Calculated properties

NbRuB in P-62m; hybrid DFT (HSE06); N(E) within ~0.2 eV of E_F 0.485 states/eV per atom